Calculated properties

We ran DFT-HSE06 on Zn3BeTe4 in P-43m and found that its calculated least direct gap is 2.81 eV.